- strontium silver lead chloride SrAg2PbCl6 in R-3, no. 148, uniaxial strain ε = +1.5% along [1-100]: DFT-r2SCAN theoretical direct gap E_g,dir 3.873 eV
- Al3InP2As2 in Pmm2, no. 25: DFT-r2SCAN modulus of rigidity (Hill average) 43.32 GPa, E_VRH 109.7 GPa, Poisson's ratio (Voigt–Reuss–Hill average) 0.266, empirically estimated Vickers hardness 6.541 GPa, v_L (polycrystal) 6.062 km/s
- Y4O4IBr3 in Cm, no. 8: MACE-MPA-0+D3(BJ) (machine-learned potential) volume per atom 21.8 Å3/atom
- Ga4NAs2Sb in I-42m: DFT-PBEsol theoretical bandgap energy 0.24 eV
- Al5N2As2Sb in R3m, no. 160: HLE17 density of states within about 0.2 eV of the Fermi energy 0.098 states/eV per atom
- magnesium mercury zinc selenide Mg3HgZn4Se8 in P3m1, no. 156: DFT-HSE06 electron band mass 0.15 m_e
- Al3InP3Sb in Pmm2, no. 25: rSCAN (remark: doubtful: it includes the strain energy of another functional's geometry) E_f -0.53 eV/atom
- PbHgTe2 in Pmn21, at 1 GPa: DFT-PBEsol (remark: without LO-TO splitting) highest Γ-point phonon frequency 127 cm⁻¹